Calculations on Cr<sub>6</sub>PdGa<sub>4</sub> (No. 123) with r²SCAN yield a shear modulus of 72 GPa and a Young's modulus of 174 GPa.
Calculations on Tl<sub>4</sub>In<sub>2</sub>Se<sub>5</sub> (No. 213) with HSE06+D3 yield a formation energy of -0.40 eV per atom.
With r²SCAN, we obtain for Nb<sub>4</sub>Si (No. 148) a volume of 16.9 Å³ per atom.
Calculations on MgFeGa (No. 63) with r²SCAN yield a density of 5.40 g/cm³, an energy above competing phases of 7 meV/atom, a cohesive energy of 3.21 eV/atom and a states at Fermi level of 0.40 per eV per atom.
Calculations on Pb<sub>5</sub>SnO<sub>8</sub> (No. 10) with HSE (remark: relaxed again into space group Cccm) yield a strongest Raman line above 50 cm⁻¹ in HSE06 of 125 cm⁻¹, a scattering efficiency of the strongest Raman line above 50 cm⁻¹ in HSE06 of 440.3 10⁻⁹ per cm and steradian, a scattering efficiency of all the Raman lines above 50 cm⁻¹, longitudinal ones aside, in HSE06 of 1223.2 10⁻⁹ per cm and steradian, a share of the strongest Raman line in the spectrum's area, in HSE06 of 36 % and a highest vibration at Γ, without the longitudinal shift, in HSE06 of 620 cm⁻¹.
With HSE, we obtain for BaSnRuO<sub>5</sub> (No. 160) a calculated band gap of 1.24 eV.
Calculations on Y<sub>3</sub>NiBSe<sub>7</sub> (No. 173) with r²SCAN yield a net magnetic moment of 0.00 μB per atom.
Calculations on K<sub>4</sub>LiFe<sub>3</sub>Cl<sub>14</sub> (No. 12) with r²SCAN+U+rVV10 yield a largest atomic moment of 4.01 μB, a magnetisation of 0.00 T and a lead of parallel spins over the best other order of -74 meV per magnetic atom.
With G₀W₀@r²SCAN (with r²SCAN's spin-orbit coupling added), we obtain for Li<sub>2</sub>CdSiTe<sub>4</sub> (No. 121) a calculated least direct gap by G0W0 with spin-orbit coupling of 2.39 eV and a calculated excess of the least direct gap over the band gap by G0W0 with spin-orbit coupling of 0.00 eV.
With r²SCAN+rVV10, we obtain for BeGeW<sub>2</sub>Te<sub>6</sub> (No. 8) a formation energy of 0.05 eV per atom.
Calculations on PdGa<sub>2</sub>Se<sub>4</sub> (No. 227) with r²SCAN+rVV10 yield a volume of 21.6 Å³ per atom.
Calculations on 2H-VSe2 (P63/mmc) with r²SCAN+rVV10 yield a largest atomic moment of 1.05 μB, a magnetisation of 0.00 T and a lead of parallel spins over the best other order of -2 meV per magnetic atom.